Calculations on Fe2GeSi (P21) with DFT-PBE yield a minimum distance between any two atoms of 2.299 angstrom.
With DFT-PBEsol, we obtain for Si2CGe (P6_3mc, No. 186) a lattice parameter a of 3.411 angstrom, a c-axis lattice parameter of 11.92 angstrom, a volumetric mass density of 3.891 g/cc, a ⟨d_NN⟩ of 2.033 angstrom and a minimum distance between any two atoms of 1.905 angstrom.